First-principles data

With rev-vdW-DF2//r2SCAN+rVV10, we obtain for the reaction Ge-O-H* + LaCp3 → Ge-O-La(C5H5)2* + CpH (next cycle's ligand exchange; following O-H* + GeCl4 → O-GeCl3* + HCl and then O-GeCl3* + H2O → O-GeCl2(OH)* + HCl and then O-GeCl2(OH)* + H2O → O-GeCl(OH)2* + HCl and then O-GeCl(OH)2* + H2O → O-Ge(OH)3* + HCl; the grafted Ge is bonded to one O of the surface) on (101)-oriented alpha-cristobalite SiO2 with a silanol number of 4.9 OH/nm2 (all single silanols) (in-plane supercell area of 1.63 nm²) (remark: not checked against measurements) a reactant adsorption energy (negative if bound) of -1.30 eV, a reaction energy after byproduct desorption, relative to the separated reactants of -0.44 eV, an overall reaction energy at the most favourable site found (isolated reactants → isolated products) of -0.88 eV, a reaction energy from isolated reactants to adsorbed products (before desorption) of -1.13 eV and a ΔE_des (gaseous product) of 0.70 eV.